Relaxed structures from a DFT study of these cases:
- a Si vacancy with added H near the interface of SiO2 on 4H-SiC(11-20)
- a Si vacancy near the interface of SiO2 on 4H-SiC(11-20)

They can include metastable forms and reference structures, such as a clean host or a free molecule. Learned potentials proposed many of the starting structures, and made any amorphous part.

A periodic cell (C80H5O57Si105, charge +3), relaxed in r2SCAN:
247
Lattice="10.6618 0 0 0 10.0772 0 0.455 0.5969 26.1351" pbc="T T T"
C 8.104 2.12 0.517
Si 2.803 0.165 0.611
C 2.821 2.085 0.584
Si 6.343 7.629 0.647
C 6.418 9.524 0.602
Si 8.119 0.218 0.698
Si 4.571 5.194 0.707
C 4.551 7.083 0.65
C 10.05 7.226 0.735
Si 1.018 2.639 0.761
Si 6.33 2.729 0.758
C 0.933 4.535 0.777
C 6.335 4.6 0.811
Si 9.922 5.358 0.777
C 1.088 9.519 0.752
Si 1.176 7.674 0.877
Si 5.447 0.156 2.146
Si 9.022 2.735 2.124
Si 0.125 0.177 2.213
Si 3.698 2.674 2.174
C 3.685 4.557 2.238
C 7.269 7.113 2.216
Si 3.718 7.718 2.236
Si 9.045 7.776 2.219
C 3.675 9.621 2.191
C 9.013 9.663 2.223
C 5.462 2.043 2.255
C 0.119 2.06 2.261
C 9.027 4.625 2.271
Si 1.912 5.167 2.28
Si 7.249 5.229 2.297
C 1.982 7.037 2.369
Si 2.801 0.171 3.734
Si 8.127 0.2 3.743
C 2.795 2.063 3.741
C 8.135 2.093 3.723
Si 6.377 7.737 3.748
C 6.357 9.62 3.721
Si 1.014 2.683 3.783
Si 6.353 2.686 3.77
C 1.016 4.564 3.823
C 6.35 4.576 3.814
Si 4.579 5.203 3.77
Si 9.911 5.218 3.801
C 4.61 7.102 3.774
C 9.914 7.119 3.783
Si 1.034 7.723 3.811
C 1.028 9.612 3.764
Si 0.133 0.17 5.293
Si 5.464 0.17 5.266
C 0.13 2.06 5.329
C 5.466 2.062 5.317
Si 3.688 2.684 5.279
Si 9.02 2.697 5.281
C 3.688 4.574 5.323
C 9.02 4.583 5.349
Si 1.915 5.205 5.33
Si 7.244 5.212 5.324
C 7.252 7.107 5.309
Si 3.698 7.726 5.293
Si 9.021 7.738 5.299
C 3.689 9.614 5.292
C 9.014 9.629 5.301
C 1.921 7.099 5.352
Si 2.8 0.166 6.82
Si 8.126 0.179 6.823
C 2.799 2.06 6.839
C 8.13 2.073 6.848
Si 1.022 2.682 6.848
Si 6.352 2.689 6.841
Si 4.581 5.207 6.842
C 4.583 7.1 6.847
Si 6.355 7.732 6.823
C 6.352 9.619 6.832
C 1.023 4.572 6.89
C 6.356 4.577 6.876
Si 9.913 5.214 6.866
C 9.912 7.108 6.857
Si 1.026 7.728 6.856
C 1.022 9.613 6.854
C 5.464 2.063 8.401
C 10.79 2.057 8.41
Si 3.684 2.676 8.364
Si 9.02 2.693 8.377
C 3.691 4.566 8.408
C 9.025 4.582 8.445
Si 1.92 5.205 8.401
Si 7.25 5.214 8.383
C 1.917 7.096 8.414
C 7.246 7.106 8.383
Si 3.692 7.723 8.361
Si 9.017 7.739 8.359
C 3.686 9.608 8.382
C 9.012 9.625 8.386
Si 5.46 10.247 8.357
Si 10.791 10.241 8.373
C 2.788 2.047 9.915
C 8.136 2.091 9.95
Si 1.014 2.667 9.928
Si 6.348 2.678 9.928
C 6.374 4.569 9.947
Si 4.581 5.2 9.918
C 4.579 7.089 9.911
C 9.923 7.114 9.913
Si 1.03 7.716 9.924
Si 6.35 7.737 9.886
C 1.016 9.608 9.945
C 6.346 9.623 9.922
Si 2.792 10.231 9.902
Si 8.126 10.252 9.906
C 1.014 4.553 9.981
Si 9.925 5.242 9.951
Si 3.68 2.651 11.427
C 7.257 7.111 11.437
Si 3.697 7.691 11.429
Si 9.024 7.72 11.401
Si 5.437 10.241 11.443
C 5.447 2.053 11.487
C 10.773 2.081 11.523
Si 9.007 2.712 11.482
C 3.706 4.533 11.489
Si 1.94 5.131 11.488
Si 7.21 5.238 11.461
C 1.91 7.033 11.498
C 3.667 9.581 11.466
C 9.009 9.602 11.466
Si 10.782 10.231 11.466
C 9.102 4.689 11.639
C 2.752 2.017 12.934
C 9.489 5.366 12.905
C 4.648 7.03 12.914
Si 6.369 7.754 12.936
C 8.072 2.043 12.972
Si 1.058 2.718 13.011
Si 6.317 2.673 13.03
C 6.376 4.566 13.013
Si 4.606 5.157 13.001
C 9.856 6.869 12.982
Si 1.057 7.64 13.017
C 0.977 9.542 13.019
C 6.302 9.63 12.993
Si 2.758 10.194 12.988
Si 8.072 10.23 12.959
C 9.113 4.715 14.215
Si 8.99 2.764 14.341
Si 3.898 7.709 14.406
Si 8.947 7.722 14.41
C 8.998 9.553 14.44
Si 3.574 2.563 14.473
Si 7.247 5.32 14.457
C 7.236 7.164 14.512
C 3.723 9.535 14.498
Si 10.712 10.213 14.492
C 5.368 2.032 14.58
C 10.728 2.074 14.568
C 3.805 4.479 14.63
C 2.104 7.211 14.58
Si 5.461 10.222 14.587
Si 2.272 5.429 14.848
H 8.479 9.866 15.357
O 0.978 4.929 15.628
H 2.868 2.095 15.678
Si 10.057 5.229 15.738
O 8.415 2.464 15.85
O 4.765 7.265 15.753
O 3.072 9.505 15.833
O 6.212 9.471 15.844
O 5.513 2.642 15.906
O 6.531 4.949 15.861
O 9.746 6.924 15.863
O 0.543 9.448 15.86
O 0.299 2.387 15.987
Si 6.295 7.833 16.017
Si 1.813 8.448 16.017
Si 5.085 4.227 16.063
H 9.901 7.42 16.692
Si 9.624 2.799 16.908
O 9.585 4.453 17.049
O 1.57 7.567 17.34
O 4.405 4.619 17.441
O 7.011 7.454 17.41
O 9.552 2.123 18.312
Si 7.196 8.081 18.941
O 8.667 8.792 18.92
Si 4.566 4.281 19.035
Si 1.748 7.787 18.973
O 3.324 8.08 19.096
O 5.884 9.011 19.095
O 3.924 2.85 19.291
O 0.644 8.913 19.328
O 6.139 4.274 19.356
O 3.795 10.456 19.576
O 1.433 6.465 19.838
Si 4.432 9.021 19.82
Si 9.285 2.114 19.928
O 3.789 5.385 19.883
Si 9.85 9.185 20.003
O 1.697 1.911 20.247
O 7.742 2.415 20.215
O 7.222 7.045 20.153
Si 3.299 1.724 20.251
O 9.684 0.647 20.393
O 10.19 3.199 20.687
Si 6.86 3.674 20.692
Si 2.495 5.683 20.812
Si 1.003 2.936 21.296
O 1.798 4.343 21.339
O 7.742 4.84 21.349
O 9.734 8.393 21.382
O 4.583 8.607 21.362
Si 7.189 6.327 21.621
O 5.746 3.257 21.75
O 3.708 1.749 21.804
O 3.021 6.592 22.038
O 5.665 6.352 22.167
Si 4.415 7.359 22.389
Si 4.984 2.187 22.681
O 8.134 6.99 22.74
O 1.001 2.291 22.781
Si 9.001 8.35 22.828
O 5.913 0.916 22.962
O 8.003 9.578 23.112
Si 7.2 0.66 23.912
O 8.078 2.028 23.917
O 4.418 7.916 23.894
O 10.04 3.776 24.035
O 10.153 8.28 23.961
O 4.526 2.874 24.05
Si 0.854 3.13 24.161
O 2.223 4.015 24.328
O 7.588 4.564 24.428
Si 8.644 3.307 24.735
Si 3.633 3.666 25.12
Si 3.965 8.36 25.372
Si 10.31 8.983 25.401
O 6.478 10.467 25.368
O 4.317 5.095 25.525
Si 7.769 5.795 25.499
O 7.453 7.42 25.457
O 0.975 9.959 25.527
O 3.877 9.998 25.477
O 9.152 10.115 25.516
O 0.754 2.454 25.635
H 6.011 2.877 25.736
O 9.377 5.645 25.682
O 2.479 7.744 25.699
H 1.916 5.53 26.042

A periodic cell (C80H5O57Si105, charge +2, net moment 1 μB), relaxed in r2SCAN:
247
Lattice="10.6618 0 0 0 10.0772 0 0.455 0.5969 26.1351" pbc="T T T"
C 8.098 2.117 0.515
Si 2.798 0.16 0.614
C 2.816 2.082 0.584
Si 6.338 7.627 0.65
C 6.413 9.522 0.603
Si 8.114 0.215 0.701
Si 4.566 5.191 0.712
C 4.547 7.08 0.653
C 10.044 7.223 0.733
Si 1.013 2.636 0.766
Si 6.324 2.727 0.759
C 0.927 4.532 0.777
C 6.33 4.598 0.81
Si 9.916 5.354 0.779
C 1.082 9.516 0.752
Si 1.17 7.671 0.88
Si 5.442 0.152 2.149
Si 9.015 2.732 2.128
Si 0.12 0.172 2.216
Si 3.693 2.67 2.178
C 3.679 4.553 2.237
C 7.264 7.109 2.214
Si 3.713 7.714 2.241
Si 9.04 7.772 2.222
C 3.67 9.617 2.191
C 9.008 9.66 2.221
C 5.457 2.039 2.252
C 0.113 2.056 2.26
C 9.021 4.622 2.268
Si 1.906 5.164 2.283
Si 7.243 5.225 2.299
C 1.977 7.033 2.368
Si 2.796 0.166 3.737
Si 8.122 0.195 3.747
C 2.79 2.058 3.738
C 8.129 2.088 3.719
C 6.352 9.616 3.718
Si 1.008 2.679 3.785
Si 6.347 2.682 3.772
C 1.011 4.56 3.82
C 6.344 4.572 3.811
Si 4.573 5.199 3.773
Si 9.905 5.213 3.803
C 4.605 7.098 3.772
C 9.909 7.114 3.78
Si 1.029 7.718 3.815
Si 6.373 7.732 3.752
C 1.022 9.608 3.761
Si 0.128 0.164 5.297
Si 5.46 0.165 5.271
C 0.124 2.055 5.324
C 5.46 2.058 5.313
Si 3.682 2.68 5.281
Si 9.014 2.692 5.283
C 3.682 4.569 5.319
C 9.014 4.579 5.342
Si 1.908 5.2 5.333
Si 7.238 5.207 5.326
C 1.916 7.094 5.349
C 7.247 7.103 5.306
Si 3.693 7.721 5.298
Si 9.017 7.733 5.303
C 3.684 9.609 5.289
C 9.009 9.623 5.297
Si 2.795 0.16 6.823
Si 8.123 0.173 6.828
C 2.793 2.055 6.834
C 8.124 2.067 6.841
Si 1.016 2.678 6.849
Si 6.347 2.685 6.842
Si 4.575 5.201 6.845
C 4.578 7.095 6.843
Si 6.352 7.725 6.828
C 1.018 9.607 6.849
C 6.348 9.613 6.828
C 1.016 4.567 6.882
C 6.35 4.573 6.868
Si 9.905 5.208 6.869
C 9.906 7.104 6.852
Si 1.021 7.72 6.861
C 10.785 2.048 8.399
C 5.46 2.059 8.394
Si 3.681 2.674 8.363
Si 9.014 2.69 8.377
C 3.682 4.562 8.398
C 9.018 4.577 8.432
Si 1.912 5.198 8.401
Si 7.24 5.207 8.388
C 1.912 7.09 8.41
C 7.241 7.101 8.379
Si 3.686 7.717 8.365
Si 9.014 7.729 8.369
C 3.682 9.604 8.376
C 9.008 9.618 8.382
Si 5.458 10.242 8.361
Si 10.788 10.232 8.377
C 2.788 2.043 9.909
C 8.132 2.089 9.94
Si 1.011 2.665 9.917
Si 6.347 2.685 9.924
C 6.351 4.571 9.935
Si 4.576 5.196 9.914
C 4.575 7.087 9.905
C 9.914 7.105 9.91
Si 1.021 7.699 9.932
Si 6.35 7.73 9.894
C 1.016 9.598 9.94
C 6.344 9.619 9.915
Si 2.79 10.224 9.903
Si 8.125 10.253 9.91
C 1.012 4.547 9.961
Si 9.91 5.224 9.963
Si 3.694 2.652 11.419
Si 7.232 5.225 11.449
C 7.254 7.111 11.43
Si 3.691 7.681 11.429
Si 9.024 7.717 11.421
Si 5.442 10.237 11.442
C 5.456 2.051 11.482
C 10.773 2.076 11.505
Si 9.012 2.74 11.467
C 3.704 4.533 11.484
Si 1.922 5.095 11.493
C 1.909 7.014 11.502
C 3.668 9.577 11.459
C 9.008 9.609 11.456
Si 10.78 10.232 11.461
C 9.049 4.678 11.589
C 2.755 2.018 12.921
Si 1.092 2.812 12.933
C 9.495 5.387 12.9
C 4.651 7.039 12.909
Si 6.389 7.751 12.941
C 8.089 2.053 12.978
Si 6.331 2.69 13.024
C 6.371 4.574 13.013
Si 4.613 5.171 12.991
C 9.856 6.916 12.957
Si 1.022 7.627 13.009
C 0.985 9.544 13.005
C 6.31 9.636 12.987
Si 2.756 10.196 12.979
Si 8.088 10.232 12.967
C 9.098 4.715 14.236
Si 9.007 2.824 14.323
Si 3.582 2.591 14.432
Si 3.902 7.722 14.4
C 9.008 9.559 14.441
C 10.742 2.076 14.476
Si 7.284 5.33 14.451
C 7.255 7.178 14.506
Si 9.01 7.699 14.466
C 3.728 9.546 14.486
Si 10.712 10.205 14.465
C 5.361 2.042 14.576
C 3.79 4.495 14.63
C 2.108 7.232 14.587
Si 5.466 10.225 14.573
Si 2.283 5.476 14.922
H 8.515 9.884 15.366
O 0.977 4.906 15.625
H 2.865 2.122 15.657
Si 10.044 5.368 15.708
O 4.771 7.276 15.744
O 9.809 6.969 15.759
O 3.091 9.515 15.827
O 6.211 9.484 15.837
O 8.47 2.479 15.86
O 5.51 2.657 15.904
O 6.522 4.972 15.857
O 0.599 9.559 15.865
O 0.293 2.394 16.001
Si 5.089 4.249 16.041
Si 6.313 7.838 15.993
Si 1.801 8.475 16.006
H 1.23 2.394 16.272
Si 9.54 2.935 16.969
O 9.616 4.542 17.05
O 1.652 7.606 17.341
O 4.395 4.619 17.429
O 6.971 7.48 17.423
O 9.572 2.208 18.341
Si 7.179 8.114 18.929
Si 4.567 4.28 19.015
Si 1.74 7.79 18.964
O 8.618 8.874 18.958
O 5.866 9.042 19.124
O 3.315 8.058 19.183
O 3.933 2.84 19.267
O 6.139 4.264 19.347
O 0.634 8.913 19.329
O 3.744 10.452 19.578
O 1.421 6.454 19.818
Si 4.418 9.034 19.846
O 3.787 5.364 19.884
Si 9.296 2.142 19.964
Si 9.842 9.206 19.994
O 7.216 7.061 20.137
Si 3.292 1.738 20.242
O 1.693 1.964 20.235
O 7.748 2.424 20.236
O 9.731 0.679 20.39
O 10.185 3.233 20.73
Si 6.854 3.686 20.692
Si 2.493 5.703 20.799
Si 1.009 2.968 21.312
O 7.731 4.857 21.341
O 1.8 4.373 21.368
O 9.732 8.425 21.383
O 4.592 8.658 21.4
Si 7.183 6.351 21.6
O 3.705 1.764 21.793
O 5.742 3.269 21.754
O 3.022 6.625 22.016
O 5.66 6.372 22.152
Si 4.415 7.383 22.388
Si 4.977 2.197 22.679
O 8.13 7.003 22.726
O 1.014 2.297 22.786
Si 8.996 8.361 22.821
O 5.905 0.928 22.964
O 7.993 9.585 23.113
Si 7.192 0.665 23.914
O 8.073 2.031 23.915
O 4.416 7.906 23.905
O 4.513 2.879 24.047
O 10.037 3.771 24.035
O 10.143 8.283 23.959
Si 0.852 3.132 24.167
O 2.216 4.023 24.336
O 7.586 4.564 24.426
Si 8.64 3.307 24.739
Si 3.627 3.667 25.126
Si 3.96 8.356 25.378
Si 10.303 8.982 25.402
O 6.472 10.47 25.368
O 4.313 5.094 25.526
Si 7.763 5.794 25.5
O 7.446 7.418 25.456
O 0.968 9.957 25.525
O 3.87 9.994 25.477
O 9.146 10.114 25.515
O 0.751 2.451 25.636
H 6.007 2.88 25.734
O 9.373 5.643 25.68
O 2.473 7.742 25.699
H 1.91 5.527 26.043

A periodic cell (C80H5O57Si105, charge +2, net moment 1 μB), relaxed in r2SCAN:
247
Lattice="10.6618 0 0 0 10.0772 0 0.455 0.5969 26.1351" pbc="T T T"
C 8.104 2.116 0.518
Si 2.804 0.16 0.615
C 2.821 2.081 0.584
C 6.418 9.521 0.606
Si 8.119 0.214 0.704
Si 4.57 5.19 0.712
C 4.551 7.079 0.651
C 10.05 7.222 0.737
Si 6.343 7.625 0.652
Si 1.018 2.635 0.764
Si 6.33 2.725 0.762
C 0.933 4.531 0.778
C 6.335 4.597 0.813
Si 9.922 5.353 0.781
C 1.087 9.515 0.753
Si 1.176 7.67 0.882
Si 9.021 2.731 2.13
Si 0.125 0.172 2.218
Si 5.448 0.151 2.152
Si 3.698 2.67 2.178
C 3.684 4.553 2.238
C 7.269 7.109 2.217
Si 3.718 7.713 2.241
Si 9.045 7.772 2.225
C 3.675 9.617 2.192
C 9.013 9.659 2.224
C 5.462 2.039 2.256
C 0.119 2.056 2.261
C 9.027 4.621 2.272
Si 1.911 5.163 2.285
Si 7.249 5.225 2.302
C 1.982 7.033 2.37
Si 2.801 0.167 3.739
Si 8.128 0.196 3.75
C 2.795 2.059 3.74
C 8.135 2.089 3.723
C 6.357 9.616 3.722
Si 1.014 2.679 3.788
Si 6.353 2.682 3.775
C 1.017 4.561 3.824
C 6.35 4.572 3.814
Si 4.578 5.199 3.775
Si 9.91 5.213 3.807
C 4.611 7.098 3.774
C 9.914 7.115 3.784
Si 1.035 7.718 3.817
Si 6.378 7.732 3.754
C 1.028 9.608 3.764
Si 0.134 0.166 5.3
Si 5.465 0.166 5.274
C 0.131 2.057 5.329
C 5.466 2.059 5.317
Si 3.688 2.68 5.284
Si 9.02 2.693 5.287
C 3.688 4.57 5.322
C 9.02 4.58 5.348
Si 1.914 5.201 5.338
Si 7.243 5.208 5.33
C 7.252 7.104 5.309
Si 3.699 7.722 5.3
Si 9.022 7.734 5.308
C 3.69 9.61 5.292
C 9.014 9.624 5.301
C 1.921 7.095 5.353
Si 2.8 0.162 6.826
Si 8.129 0.175 6.831
C 2.799 2.056 6.837
C 8.131 2.069 6.846
Si 6.353 2.686 6.846
Si 4.58 5.202 6.848
C 4.583 7.096 6.846
Si 6.357 7.727 6.831
C 6.353 9.615 6.832
Si 1.022 2.68 6.855
C 1.022 4.569 6.891
C 6.356 4.574 6.873
Si 9.911 5.209 6.875
C 9.912 7.105 6.859
Si 1.027 7.723 6.864
C 1.023 9.609 6.854
C 5.465 2.06 8.398
C 10.792 2.054 8.409
Si 3.686 2.675 8.367
Si 9.021 2.692 8.383
C 3.687 4.564 8.402
C 9.026 4.58 8.44
Si 1.918 5.2 8.412
Si 7.247 5.208 8.392
C 1.917 7.093 8.414
C 7.247 7.102 8.383
Si 3.692 7.718 8.367
Si 9.02 7.731 8.374
C 3.687 9.605 8.38
C 9.014 9.62 8.387
Si 5.462 10.244 8.364
Si 10.793 10.238 8.381
C 2.792 2.045 9.912
C 8.138 2.091 9.945
Si 1.017 2.669 9.934
Si 6.351 2.685 9.929
C 6.358 4.571 9.939
Si 4.582 5.195 9.917
C 4.581 7.087 9.908
C 9.922 7.106 9.922
Si 1.028 7.707 9.934
Si 6.354 7.732 9.895
C 1.018 9.603 9.944
C 6.348 9.621 9.919
Si 2.794 10.228 9.907
Si 8.129 10.256 9.912
C 1.02 4.552 9.982
Si 9.918 5.224 9.973
Si 3.689 2.652 11.426
C 7.26 7.11 11.434
Si 3.697 7.686 11.429
Si 9.025 7.721 11.423
Si 5.441 10.241 11.444
C 5.454 2.052 11.483
C 10.781 2.082 11.52
Si 9.018 2.739 11.476
C 3.711 4.533 11.482
Si 1.94 5.122 11.508
Si 7.238 5.221 11.453
C 1.915 7.031 11.498
C 3.672 9.579 11.462
C 9.011 9.61 11.461
Si 10.785 10.237 11.469
C 9.056 4.68 11.599
C 2.761 2.013 12.927
C 9.501 5.379 12.913
C 4.653 7.03 12.909
Si 6.378 7.749 12.933
C 8.085 2.054 12.97
Si 1.072 2.735 13.007
Si 6.331 2.683 13.027
C 6.378 4.567 13.012
Si 4.619 5.155 12.993
C 9.867 6.908 12.984
Si 1.041 7.639 13.014
C 0.984 9.547 13.015
C 6.308 9.632 12.991
Si 2.761 10.195 12.985
Si 8.08 10.244 12.958
C 9.093 4.712 14.245
Si 9.003 2.784 14.343
Si 3.9 7.703 14.4
Si 8.95 7.737 14.389
C 8.999 9.57 14.444
Si 3.584 2.562 14.46
Si 7.277 5.311 14.457
C 7.244 7.166 14.506
C 3.73 9.532 14.492
Si 10.717 10.218 14.485
C 5.377 2.033 14.574
C 10.74 2.074 14.561
C 3.8 4.477 14.615
C 2.111 7.207 14.569
Si 5.467 10.222 14.582
Si 2.248 5.409 14.789
H 8.486 9.896 15.357
O 0.985 4.939 15.639
H 2.879 2.091 15.665
Si 10.055 5.215 15.735
O 4.766 7.267 15.751
O 3.074 9.501 15.829
O 6.213 9.47 15.843
O 8.431 2.453 15.856
O 5.516 2.656 15.898
O 6.504 4.981 15.857
O 9.747 6.917 15.853
O 0.547 9.44 15.851
O 0.316 2.388 15.983
Si 5.074 4.241 16.039
Si 6.301 7.827 15.999
Si 1.817 8.438 15.994
H 10.011 7.434 16.638
Si 9.643 2.8 16.901
O 9.608 4.448 17.07
O 1.559 7.578 17.336
O 4.392 4.613 17.43
O 6.998 7.461 17.413
O 9.577 2.112 18.307
Si 7.188 8.088 18.93
O 8.654 8.809 18.931
Si 4.559 4.286 19.016
Si 1.737 7.796 18.961
O 3.314 8.083 19.101
O 5.878 9.02 19.105
O 3.929 2.853 19.298
O 0.638 8.922 19.334
O 6.129 4.288 19.356
O 3.787 10.459 19.584
O 1.423 6.476 19.837
Si 4.424 9.023 19.819
Si 9.288 2.118 19.912
O 3.778 5.385 19.873
Si 9.843 9.195 20.004
O 7.216 7.053 20.15
O 1.696 1.919 20.249
O 7.744 2.428 20.191
Si 3.297 1.731 20.252
O 9.677 0.656 20.407
O 10.184 3.204 20.687
Si 6.859 3.68 20.678
Si 2.487 5.69 20.801
Si 0.997 2.945 21.293
O 1.788 4.354 21.338
O 7.738 4.845 21.344
O 9.733 8.4 21.385
O 4.574 8.611 21.364
Si 7.185 6.333 21.611
O 5.758 3.251 21.748
O 3.707 1.756 21.807
O 3.018 6.591 22.034
O 5.663 6.355 22.164
Si 4.41 7.36 22.386
Si 4.987 2.19 22.679
O 8.13 6.992 22.735
O 0.999 2.297 22.779
Si 8.999 8.35 22.826
O 5.91 0.916 22.968
O 7.999 9.577 23.116
Si 7.198 0.659 23.916
O 8.077 2.027 23.919
O 4.412 7.912 23.894
O 4.529 2.88 24.047
O 10.039 3.774 24.039
O 10.148 8.278 23.963
Si 0.854 3.131 24.161
O 2.224 4.014 24.328
O 7.59 4.562 24.43
Si 8.644 3.304 24.741
Si 3.634 3.664 25.122
Si 3.964 8.355 25.374
Si 10.308 8.979 25.405
O 6.477 10.465 25.371
O 4.317 5.093 25.526
Si 7.768 5.792 25.503
O 7.451 7.417 25.458
O 0.972 9.955 25.527
O 3.875 9.993 25.477
O 9.151 10.112 25.518
O 0.756 2.451 25.633
H 6.013 2.877 25.738
O 9.377 5.643 25.683
O 2.478 7.742 25.7
H 1.916 5.527 26.044

A periodic cell (C80H5O57Si105, charge +1), relaxed in r2SCAN:
247
Lattice="10.6618 0 0 0 10.0772 0 0.455 0.5969 26.1351" pbc="T T T"
C 8.103 2.116 0.52
Si 2.803 0.158 0.618
C 2.821 2.08 0.586
C 6.417 9.521 0.609
Si 8.118 0.213 0.708
Si 4.57 5.19 0.718
C 4.551 7.079 0.655
C 10.049 7.222 0.735
Si 6.343 7.625 0.655
Si 1.018 2.635 0.771
Si 6.328 2.725 0.765
C 0.932 4.53 0.786
C 6.335 4.597 0.815
Si 9.921 5.352 0.787
C 1.086 9.514 0.754
Si 1.175 7.669 0.884
Si 9.02 2.73 2.136
Si 0.125 0.171 2.222
Si 5.446 0.15 2.156
Si 3.696 2.669 2.183
C 3.683 4.552 2.241
C 7.269 7.108 2.216
Si 3.718 7.712 2.246
Si 9.045 7.771 2.228
C 3.674 9.616 2.193
C 9.013 9.658 2.225
C 5.461 2.038 2.256
C 0.118 2.055 2.264
C 9.027 4.621 2.275
Si 1.91 5.162 2.296
Si 7.248 5.224 2.307
C 1.981 7.032 2.37
Si 2.799 0.165 3.743
C 2.793 2.058 3.74
C 8.133 2.087 3.722
C 6.356 9.614 3.721
Si 8.126 0.194 3.753
Si 1.012 2.679 3.796
Si 6.351 2.681 3.779
C 1.016 4.56 3.833
C 6.349 4.571 3.815
Si 4.576 5.198 3.782
Si 9.91 5.212 3.814
C 4.61 7.097 3.774
C 9.914 7.113 3.781
Si 1.034 7.717 3.821
Si 6.377 7.731 3.758
C 1.026 9.607 3.764
Si 0.132 0.165 5.305
Si 5.462 0.164 5.277
C 0.128 2.057 5.33
C 5.463 2.057 5.314
Si 3.684 2.679 5.289
Si 9.017 2.691 5.293
C 3.687 4.569 5.324
C 9.02 4.578 5.349
Si 7.242 5.206 5.335
C 1.921 7.095 5.35
C 7.252 7.101 5.306
Si 3.698 7.72 5.304
Si 9.022 7.731 5.309
C 3.687 9.609 5.29
C 9.012 9.623 5.298
Si 1.913 5.2 5.357
Si 2.796 0.161 6.83
Si 8.126 0.172 6.833
C 2.794 2.056 6.834
C 8.126 2.066 6.843
Si 6.349 2.683 6.85
C 4.583 7.095 6.842
C 9.912 7.101 6.849
Si 6.357 7.723 6.833
C 6.35 9.612 6.828
Si 1.018 2.683 6.865
C 1.024 4.571 6.912
C 6.355 4.572 6.872
Si 4.576 5.201 6.856
Si 9.913 5.205 6.884
Si 1.028 7.719 6.866
C 1.019 9.609 6.851
C 5.456 2.055 8.391
C 10.789 2.063 8.41
Si 3.677 2.676 8.371
Si 9.017 2.688 8.387
C 3.686 4.563 8.4
C 9.029 4.573 8.442
Si 7.251 5.204 8.396
C 1.918 7.092 8.402
C 7.249 7.098 8.375
Si 3.69 7.715 8.37
Si 9.023 7.726 8.369
C 3.682 9.604 8.375
C 9.012 9.617 8.378
Si 5.456 10.239 8.365
Si 10.791 10.245 8.384
Si 1.913 5.199 8.465
C 2.782 2.045 9.904
C 8.119 2.07 9.934
Si 6.338 2.676 9.928
C 6.359 4.563 9.929
Si 4.571 5.19 9.925
C 4.584 7.083 9.899
C 9.927 7.099 9.896
Si 1.037 7.716 9.924
Si 6.351 7.722 9.894
C 1.011 9.607 9.927
C 6.341 9.611 9.912
Si 2.786 10.23 9.909
Si 8.12 10.234 9.911
Si 1.011 2.689 9.951
Si 9.942 5.218 9.974
C 1.04 4.572 10.064
Si 3.671 2.66 11.422
Si 7.224 5.212 11.448
C 7.256 7.093 11.424
Si 3.698 7.699 11.422
Si 9.033 7.681 11.407
Si 5.437 10.238 11.444
C 5.443 2.047 11.475
C 10.74 2.036 11.485
Si 8.995 2.701 11.463
C 3.718 4.53 11.47
C 1.928 7.094 11.453
C 3.674 9.587 11.454
C 9.001 9.572 11.451
Si 10.765 10.216 11.454
C 9.056 4.652 11.589
Si 1.969 5.199 11.722
C 2.727 2.004 12.904
C 9.511 5.303 12.876
C 9.879 6.836 12.929
C 4.647 7.026 12.903
Si 6.376 7.736 12.937
C 8.074 2.017 12.971
Si 1.007 2.72 12.953
Si 6.321 2.672 13.02
C 6.388 4.556 12.993
Si 4.624 5.142 12.979
Si 1.069 7.649 12.999
C 0.965 9.554 12.997
C 6.302 9.619 12.982
Si 2.752 10.189 12.983
Si 8.08 10.197 12.961
C 9.072 4.677 14.203
Si 8.978 2.778 14.329
Si 2.178 5.416 14.296
Si 3.578 2.597 14.406
Si 7.26 5.31 14.443
Si 9.023 7.648 14.441
Si 3.873 7.695 14.404
C 9.007 9.505 14.418
C 10.694 2.02 14.495
C 7.259 7.155 14.492
C 3.726 9.531 14.492
Si 10.701 10.174 14.485
C 5.36 2.026 14.559
C 3.802 4.482 14.562
C 2.083 7.253 14.558
Si 5.455 10.216 14.572
O 0.987 4.84 15.32
H 8.497 9.8 15.345
H 2.875 2.123 15.621
Si 10.104 5.342 15.61
O 9.834 6.932 15.725
O 4.774 7.262 15.737
O 6.502 4.955 15.842
O 3.083 9.504 15.829
O 6.22 9.468 15.827
O 8.46 2.479 15.884
O 5.49 2.661 15.879
H 0.952 3.271 15.867
O 0.584 9.516 15.873
O 0.371 2.462 15.967
Si 5.032 4.259 15.988
Si 6.308 7.822 15.976
Si 1.803 8.436 15.985
Si 9.589 2.934 16.935
O 9.751 4.538 16.991
O 1.651 7.594 17.343
O 4.4 4.611 17.416
O 6.973 7.472 17.414
O 9.594 2.232 18.325
Si 1.745 7.778 18.95
Si 7.182 8.108 18.912
Si 4.574 4.276 18.986
O 8.623 8.866 18.952
O 5.871 9.036 19.124
O 3.32 8.042 19.195
O 3.968 2.829 19.271
O 6.144 4.278 19.349
O 0.644 8.903 19.338
O 3.745 10.441 19.591
O 1.424 6.45 19.824
Si 4.423 9.023 19.843
Si 9.31 2.15 19.937
O 3.79 5.345 19.88
Si 9.849 9.207 19.98
O 7.222 7.062 20.133
Si 3.305 1.738 20.235
O 1.708 1.969 20.239
O 7.762 2.432 20.22
O 9.737 0.684 20.364
O 10.194 3.23 20.73
Si 6.865 3.689 20.68
Si 2.502 5.698 20.79
Si 1.018 2.97 21.31
O 7.743 4.858 21.338
O 1.804 4.377 21.38
O 9.732 8.444 21.383
O 4.607 8.653 21.401
Si 7.193 6.351 21.591
O 3.716 1.771 21.792
O 5.771 3.264 21.76
O 3.036 6.616 22.013
O 5.674 6.37 22.157
Si 4.425 7.377 22.384
Si 4.987 2.202 22.675
O 8.139 7.004 22.72
O 1.02 2.299 22.788
Si 8.999 8.366 22.817
O 5.905 0.927 22.974
O 7.993 9.584 23.122
Si 7.192 0.665 23.92
O 8.077 2.03 23.923
O 4.418 7.9 23.905
O 4.518 2.885 24.045
O 10.041 3.77 24.041
O 10.145 8.286 23.96
Si 0.858 3.132 24.168
O 2.22 4.024 24.342
O 7.592 4.564 24.431
Si 8.644 3.305 24.745
Si 3.633 3.667 25.128
Si 3.965 8.352 25.378
Si 10.306 8.98 25.404
O 6.475 10.47 25.375
O 4.319 5.093 25.531
Si 7.768 5.792 25.507
O 7.451 7.416 25.46
O 0.971 9.956 25.527
O 3.873 9.991 25.479
O 9.15 10.113 25.521
O 0.757 2.451 25.638
H 6.013 2.882 25.737
O 9.378 5.641 25.687
O 2.476 7.741 25.701
H 1.917 5.528 26.054
